Calculated properties

1. Nb2VFe (P4/mmm): DFT-r2SCAN average Nb Bader charge 0.29 e, average V Bader charge 0.20 e, average Fe Bader charge -0.79 e
2. HoD3-type samarium(III) hydride: DFT-r2SCAN average Sm Bader charge 1.88 e, average H Bader charge -0.63 e
3. NiCo2IrSe8 (P2/m): DFT-r2SCAN average Ni Bader charge 0.59 e, average Co Bader charge 0.58 e, average Ir Bader charge 0.23 e, average Se Bader charge -0.25 e
4. K2RuBr4Cl2 (C2/m): r2SCAN+rVV10 average K Bader charge 0.87 e, average Ru Bader charge 1.22 e, average Br Bader charge -0.49 e, average Cl Bader charge -0.50 e
5. CeMn(PO4)2 (P-3m1): r2SCAN+U average Ce Bader charge 2.51 e, average Mn Bader charge 1.68 e, average P Bader charge 3.89 e, average O Bader charge -1.50 e
6. Ca2FeNi3As4 (P-4m2): DFT-r2SCAN average Ca Bader charge 1.41 e, average Fe Bader charge 0.48 e, average Ni Bader charge -0.16 e, average As Bader charge -0.71 e
7. Pt3Cu4 (R-3): DFT-r2SCAN average Pt Bader charge -0.45 e, average Cu Bader charge 0.34 e
8. Na2SrOsO6 (P21/c): DFT-r2SCAN average Na Bader charge 0.89 e, average Sr Bader charge 1.65 e, average Os Bader charge 3.02 e, average O Bader charge -1.08 e
9. Tl3InPu2Te6 (C2/m): r2SCAN+rVV10 average Tl Bader charge 0.47 e, average In Bader charge 0.94 e, average Pu Bader charge 1.59 e, average Te Bader charge -0.92 e
10. Fe3Ni3Rh2 (Pmmm): DFT-r2SCAN average Fe Bader charge 0.52 e, average Ni Bader charge -0.09 e, average Rh Bader charge -0.64 e
11. Mo2Zn2Al7 (C2/m): DFT-r2SCAN average Mo Bader charge -2.31 e, average Zn Bader charge -1.11 e, average Al Bader charge 0.98 e
12. LaFe2Co2B (Cmm2): DFT-r2SCAN average La Bader charge 1.33 e, average Fe Bader charge -0.04 e, average Co Bader charge -0.27 e, average B Bader charge -0.72 e
13. PtCuAl4 (P4/mmm): DFT-r2SCAN average Pt Bader charge -4.06 e, average Cu Bader charge -2.95 e, average Al Bader charge 1.75 e
14. Y4TeSe2S (P2/m): DFT-r2SCAN average Y Bader charge 1.67 e, average Te Bader charge -1.50 e, average Se Bader charge -1.67 e, average S Bader charge -1.84 e
15. YRu4B4 (I41/acd): DFT-r2SCAN average Y Bader charge 1.79 e, average Ru Bader charge -0.20 e, average B Bader charge -0.25 e
16. Sc7RhCl12 (R-3): DFT-r2SCAN average Sc Bader charge 1.70 e, average Rh Bader charge -2.60 e, average Cl Bader charge -0.78 e